Computed values

r2SCAN meta-GGA gives CdCaSr4 (P4/mmm) a density of 3.010 g/cm³, a mean distance to the nearest neighbour of 3.818 Å, a lattice constant a of 4.133 Å, a lattice constant c of 16.25 Å and a mean distance from the Cd site to its 8 nearest neighbours of 3.503 Å.

GGA-PBEsol predicts that Al4Ni6Rh3Ag3 (Cm) has a lowest optical phonon at the zone centre (negative if imaginary) of 81.66 cm⁻¹.